We ran r²SCAN on non-polar orthorhombic (Pbcn) HfO2 with Al on 6.25% of the cation sites and compensating vacancies on 1.56% of the O sites, with the dopants filling adjacent cation planes in turn, normal to the polar phase's b axis (Hf$_{30}$Al$_2$O$_{63}$ cell at its equilibrium lattice parameters) (remark: not checked against measurements) and found that its energy above the polar orthorhombic phase (Pca2_1) is 8.9 meV per formula unit.

When tetragonal (P42/nmc) HfO$_2$:Be with Be at a cation-site fraction of 9.38% and compensating V_O at an O-site fraction of 4.69% (zero stress, one Hf$_{29}$Be$_3$O$_{61}$ special quasirandom structure (SQS)) is calculated with LDA (remark: the same calculation in r2SCAN+rVV10 missed its lab check; the polar phase is strongly distorted; a more distorted form of the stress-free polar phase is lower; the tetragonal cell is distorted, and is tetragonal only on average), the energy above the polar orthorhombic phase (Pca2_1) is -80.4 meV per formula unit.

When (Lu, Nb) co-doped monoclinic HfO$_2$ (P21/c) with 6.25% Lu and 6.25% Nb on the cation sites (zero stress, one Hf$_{28}$Lu$_2$Nb$_2$O$_{64}$ special quasirandom structure (SQS)) is calculated with GGA-PBEsol (remark: not checked against measurements), the energy above the polar orthorhombic phase (Pca2_1) is -56.0 meV per formula unit.

When antipolar orthorhombic (Pbca) Hf0.5Zr0.5O2 with Si on 3.12% of the cation sites (stress-free, one quasi-random Zr16Hf15SiO64 cell) is calculated with LDA (remark: not checked against measurements), the energy above the polar orthorhombic phase (Pca2_1) is -2.0 meV per formula unit.

We ran r²SCAN on antipolar orthorhombic (Pbca) ZrO2 with Mo on 6.25% of the cation sites and compensating vacancies on 3.12% of the cation sites (stress-free, one quasi-random Zr29Mo2O64 cell) (remark: not checked against measurements) and found that its energy above the polar orthorhombic phase (Pca2_1) is 0.3 meV per formula unit.

When gadolinium and tantalum co-doped o-Hf$_{0.5}$Zr$_{0.5}$O$_2$ (Pbcn), dopant contents 3.12% Gd and 3.12% Ta of cation sites (zero stress, one Hf$_{15}$Zr$_{15}$GdTaO$_{64}$ special quasirandom structure (SQS)) is calculated with r²SCAN (remark: not checked against measurements), the energy above the polar orthorhombic phase (Pca2_1) is 40.0 meV per formula unit.

When HfO$_2$ with the monoclinic P21/c structure, Mn acceptors on 3.12% of the cation sublattice, O-site vacancies (1.56%) providing charge compensation (zero stress, one Hf$_{31}$MnO$_{63}$ special quasirandom structure (SQS)) is calculated with r2SCAN+rVV10 (remark: not checked against measurements), the energy above the polar orthorhombic phase (Pca2_1) is -44.1 meV per formula unit.

When Pbca ZrO$_2$ with 6.25% Y cation-site substitution, 1.56% compensating O-site vacancies and 3.12% uncompensated O-site vacancies (zero stress, one Zr$_{30}$Y$_2$O$_{61}$ special quasirandom structure (SQS)) is calculated with LDA (remark: not checked against measurements), the energy above the polar orthorhombic phase (Pca2_1) is -6.8 meV per formula unit.

When antipolar orthorhombic (Pbca) Hf0.5Zr0.5O2 with Sn on 12.5% of the cation sites (stress-free, one quasi-random Hf14Zr14Sn4O64 cell) is calculated with HSE06 on r2SCAN+rVV10 geometries (remark: not checked against measurements), the energy above the polar orthorhombic phase (Pca2_1) is -3.2 meV per formula unit.

We ran r²SCAN on monoclinic (P21/c) ZrO2 with Al on 6.25% of the cation sites, Ce on 3.12% of the cation sites and compensating vacancies on 1.56% of the O sites (stress-free, one quasi-random Zr29Al2CeO63 cell) (remark: not checked against measurements) and found that its energy above the polar orthorhombic phase (Pca2_1) is -38.6 meV per formula unit.

When P21/c-phase ZrO$_2$ doped with lanthanum (6.25% of cations), with oxygen vacancies on 1.56% of oxygen sites for charge compensation and on another 1.56% without compensation (zero stress, one Zr$_{30}$La$_2$O$_{62}$ special quasirandom structure (SQS)) is calculated with GGA-PBEsol (remark: not checked against measurements), the energy above the polar orthorhombic phase (Pca2_1) is -24.2 meV per formula unit.

We ran GGA-PBEsol on monoclinic (P21/c) Hf0.5Zr0.5O2 with Y on 3.12% of the cation sites and Ta on 3.12% of the cation sites (stress-free, one quasi-random Hf15Zr15YTaO64 cell) (remark: not checked against measurements) and found that its energy above the polar orthorhombic phase (Pca2_1) is -53.2 meV per formula unit.

When Hf$_{0.5}$Zr$_{0.5}$O$_2$ with the monoclinic P21/c structure, Ni acceptors on 6.25% of the cation sublattice, O-site vacancies (3.12%) providing charge compensation (zero stress, one Hf$_{15}$Zr$_{15}$Ni$_2$O$_{62}$ special quasirandom structure (SQS)) is calculated with GGA-PBEsol (remark: not checked against measurements), the energy above the polar orthorhombic phase (Pca2_1) is -54.0 meV per formula unit.

When ZrO$_2$:Y,F (P21/c monoclinic) with 6.25% cation-site Y and 3.12% anion-site F (zero stress, one Zr$_{30}$Y$_2$O$_{62}$F$_2$ special quasirandom structure (SQS)) is calculated with r²SCAN (remark: not checked against measurements), the energy above the polar orthorhombic phase (Pca2_1) is -42.1 meV per formula unit.

When HfO$_2$ with the monoclinic P21/c structure, Yb acceptors on 6.25% of the cation sublattice, O-site vacancies (1.56%) providing charge compensation (zero stress, one Hf$_{30}$Yb$_2$O$_{63}$ special quasirandom structure (SQS)) is calculated with HSE06 on r2SCAN+rVV10 geometries (remark: not checked against measurements), the energy above the polar orthorhombic phase (Pca2_1) is -62.1 meV per formula unit.

When the tetragonal P42/nmc phase of HfO$_2$ with Al (12.5% of cation sites) and Ce (6.25% of cation sites), charge-balanced by vacancies on 3.12% of the O sublattice (zero stress, one Hf$_{26}$Al$_4$Ce$_2$O$_{62}$ special quasirandom structure (SQS)) is calculated with LDA (remark: the same calculation in r2SCAN+rVV10 missed its lab check; the tetragonal cell is distorted, and is tetragonal only on average), the energy above the polar orthorhombic phase (Pca2_1) is -41.6 meV per formula unit.

We ran GGA-PBEsol on ZrO$_2$ with the monoclinic P21/c structure, Pb acceptors on 6.25% of the cation sublattice, O-site vacancies (3.12%) providing charge compensation (zero stress, one Zr$_{30}$Pb$_2$O$_{62}$ special quasirandom structure (SQS)) (remark: not checked against measurements) and found that its energy above the polar orthorhombic phase (Pca2_1) is -17.6 meV per formula unit.

We ran r2SCAN+rVV10 on antipolar orthorhombic (Pbca) HfO2 with Al on 12.5% of the cation sites and Nb on 12.5% of the cation sites (stress-free, one quasi-random Hf24Al4Nb4O64 cell) (remark: not checked against measurements) and found that its energy above the polar orthorhombic phase (Pca2_1) is 19.6 meV per formula unit.

When antipolar orthorhombic (Pbca) HfO2 with Gd on 6.25% of the cation sites and compensating vacancies on 1.56% of the O sites (stress-free, one quasi-random Hf30Gd2O63 cell) is calculated with HSE06 on r2SCAN+rVV10 geometries (remark: not checked against measurements), the energy above the polar orthorhombic phase (Pca2_1) is -10.0 meV per formula unit.

When the tetragonal P42/nmc phase of ZrO$_2$ with La (6.25% of cation sites) and Si (3.12% of cation sites), charge-balanced by vacancies on 1.56% of the O sublattice (zero stress, one Zr$_{29}$La$_2$SiO$_{63}$ special quasirandom structure (SQS)) is calculated with r²SCAN (remark: the same calculation in r2SCAN+rVV10 missed its lab check), the energy above the polar orthorhombic phase (Pca2_1) is -34.6 meV per formula unit.

We ran GGA-PBEsol on monoclinic (P21/c) HfO2 with Yb on 18.8% of the cation sites and compensating vacancies on 4.69% of the O sites (stress-free, one quasi-random Hf26Yb6O61 cell) (remark: not checked against measurements; the polar phase is strongly distorted; a more distorted form of the stress-free polar phase is lower) and found that its energy above the polar orthorhombic phase (Pca2_1) is -24.6 meV per formula unit.

When antipolar orthorhombic (Pbca) ZrO2 with La on 6.25% of the cation sites and compensating vacancies on 1.56% of the O sites, with the dopants filling adjacent cation planes in turn, normal to the polar phase's b axis (Zr$_{30}$La$_2$O$_{63}$ cell at its equilibrium lattice parameters) is calculated with GGA-PBEsol (remark: not checked against measurements), the energy above the polar orthorhombic phase (Pca2_1) is -8.9 meV per formula unit.

When monoclinic (P21/c) HfO2 with Mn on 6.25% of the cation sites and compensating vacancies on 3.12% of the O sites (stress-free, one quasi-random Hf30Mn2O62 cell) is calculated with r²SCAN (remark: not checked against measurements), the energy above the polar orthorhombic phase (Pca2_1) is -57.0 meV per formula unit.

We ran HSE06 on r2SCAN+rVV10 geometries on antipolar orthorhombic (Pbca) ZrO2 with Gd on 6.25% of the cation sites, Si on 3.12% of the cation sites and compensating vacancies on 1.56% of the O sites (stress-free, one quasi-random Zr29Gd2SiO63 cell) (remark: not checked against measurements) and found that its energy above the polar orthorhombic phase (Pca2_1) is 3.3 meV per formula unit.